Computed values

LC-ωPBE-D3(BJ)/SMD//B3LYP-D4 predicts that aqueous-phase Si-C bond scission by acidic hydrolysis (H3O⁺) in the Si(CH2SiH3)2F-CH2SiH3 cluster model of SiC or SiCO (3 further explicit waters, etchant at 1 mol/L, direct path with no adduct) (remark: this method missed its lab check; probably too high, as the hydronium must stay beside the bond) has a Gibbs energy barrier at 25 °C (largest rise from the reactants or any minimum reached first) of 171.1 kJ/mol and a log10 of the Eyring rate per bond in s⁻¹ (25 °C, 1 mol/L of etchant) of -17.2.

r2SCAN-D4/SMD//B3LYP-D4 predicts that the aqueous cleavage of the Si-H bond of SiH(SiH3)2-H (a cluster model of silicon) by water (helped by NH3) (3 further explicit waters, etchant at 1 mol/L, associative path) (remark: this method missed its lab check) has a Gibbs energy barrier at 25 °C (largest rise from the reactants or any minimum reached first) of 75.7 kJ/mol and a log10 of the Eyring rate per bond in s⁻¹ (25 °C, 1 mol/L of etchant) of -0.5.

ωB97M-V/SMD//B3LYP-D4 gives the Y-O hydrolysis step in acidic wet etching of Y2O3 (modeled by the Y(OH)2(H2O)-OY(OH)2(H2O) cluster) with aqueous H3O⁺ (3 further explicit waters, etchant at 1 mol/L, hydrolysis) (remark: this method missed its lab check; the metal has fewer neighbors than in many solids, so may react far more easily than its film; the metal may hold too few waters; ωB97M-V's barriers on metals are below measured ones; forms with a further bridge, which can be much lower, were left out) a Gibbs energy barrier at 25 °C (largest rise from the reactants or any minimum reached first) of 54.8 kJ/mol and a log10 of the Eyring rate per bond in s⁻¹ (25 °C, 1 mol/L of etchant) of 3.2.

ωB97M-V/SMD//B3LYP-D4 gives the wet-etch step in which aqueous H2F3⁻ breaks the Si-O bond of the SiO2 cluster model SiF3-OSi(OH)3 (3 further explicit waters, etchant at 1 mol/L, associative path) (remark: this method missed its lab check) a Gibbs energy barrier at 25 °C (largest rise from the reactants or any minimum reached first) of 16.7 kJ/mol and a log10 of the Eyring rate per bond in s⁻¹ (25 °C, 1 mol/L of etchant) of 9.9.